Q: What does rev-vdW-DF2 give for an ordered monolayer of the aminosilane C15H35NSi (O-H* + R-SiMe2(NMe2) → O-SiMe2R* + HNMe2, R = undecyl) on α-SiO2(0001) (quartz) bearing 9.7 geminal Si-OH groups per nm² (2-molecule cell, 3.25 molecules/nm²)?
A: The number of gauche bonds in the tails is 0 per cell, the mean number of bonds to the surface is 1 per molecule and the mean bond length from the molecule's Si to the surface's O is 1.69 Å.

Q: What does r2SCAN + T-matrix and Boltzmann transport give for Zn on Be's site in wurtzite BeO (P63mc) (charge -2, no free-carrier scattering, 1e20 defects/cm³, averaged over directions) (remark: this method missed its lab check on dopants that give free carriers; the defect's scattering is probably a little low)?
A: The lattice thermal conductivity at 200 K is 133 W/(m K), the lattice thermal conductivity at 400 K is 91.1 W/(m K) and the lattice thermal conductivity at 600 K is 71.2 W/(m K).

Q: What does transition-state theory on optB88-vdW//r2SCAN+rVV10 give for the reaction Ru(tmm)(CO)3 → Ru(tmm)(CO)2* + CO (Ru(tmm)(CO)3 = tricarbonyl(trimethylenemethane)ruthenium) on native copper oxide modeled as Cu2O(100) with 5.6 bridging OH nm⁻² (1.43 nm² surface unit cell, gas-phase pressure of 10 Pa) (remark: r2SCAN+rVV10 missed its lab check on sticking probabilities; the saddle may be that of another motion)?
A: The Arrhenius activation energy of the reaction from the adsorbed state (250 °C) is 1.38 eV, the log10 of the rate constant of the reaction from the adsorbed state in s⁻¹ (250 °C) is -1.6, the log10 of the reverse rate constant in s⁻¹ (250 °C) is 7.2 and the log10 of the reaction probability per collision (250 °C) is -12.4.

Task: estimate the GGA-PBEsol result for interstitial H at the coincidence interface of tetragonal MoSi2(110) with bcc Ta(110) (area per solute 1.06 nm², surface cell ratio 3:7, relative rotation 24.7°, residual Ta strain 1.4% / -3.1%) (remark: not checked against measurements; an idealized interface, with no sites tried inside the Ta).
Answer: segregation energy from an interstitial site in bulk MoSi2 (negative if bound) (most stable site) -1.53 eV